Calculated properties

[PBEsol, with HSE06's band energies] orthorhombic perovskite LaScO₃: acoustic-phonon resistivity share ρac/ρ for electrons (nearest 5%) = 5 %, electron transport lifetime τtr = 15 fs, μn from full matrix elements, maximum over axes = 22 cm²/(V s), thermopower magnitude at an electron density of 10¹⁸ cm⁻³ from the same model = 480 μV/K, m*_DOS (electrons, HSE06 bands) = 1.37 m_0, electron weighted mobility μw (mobility × DOS mass^(3/2)) = 30 cm²/(V s)
[PBEsol, with HSE06's band energies] BaCu2O2 (I41/amd): acoustic-phonon resistivity share ρac/ρ for electrons (nearest 5%) = 0.00 %, electron transport lifetime τtr = 13 fs, μn from full matrix elements, maximum over axes = 68 cm²/(V s), thermopower magnitude at an electron density of 10¹⁸ cm⁻³ from the same model = 360 μV/K, m*_DOS (electrons, HSE06 bands) = 0.42 m_0, percentage of hole resistivity due to acoustic phonon scattering (rounded to the nearest 5%) = 5 %
[PBEsol, with HSE06's band energies] tetragonal BaO₂ (I4/mmm): acoustic-phonon resistivity share ρac/ρ for electrons (nearest 5%) = 5 %, electron transport lifetime τtr = 9 fs, μn from full matrix elements, maximum over axes = 35 cm²/(V s), thermopower magnitude at an electron density of 10¹⁸ cm⁻³ from the same model = 390 μV/K, m*_DOS (electrons, HSE06 bands) = 0.65 m_0, electron mobility perpendicular to the c axis in a tetragonal, trigonal or hexagonal crystal = 35 cm²/(V s)
[PBEsol, with HSE06's band energies] CsCuAu₂S₂ (C2/m): acoustic-phonon resistivity share ρac/ρ for electrons (nearest 5%) = 0.00 %, electron transport lifetime τtr = 21 fs, μn from full matrix elements, maximum over axes = 160 cm²/(V s), thermopower magnitude at an electron density of 10¹⁸ cm⁻³ from the same model = 390 μV/K, m*_DOS (electrons, HSE06 bands) = 0.43 m_0, electron weighted mobility μw (mobility × DOS mass^(3/2)) = 28 cm²/(V s)